Calculated properties

Calculations on Ru₂Co₅ in C2/m with GGA-PBEsol yield a magnetic moment per atom of 0.35 μ_B/atom.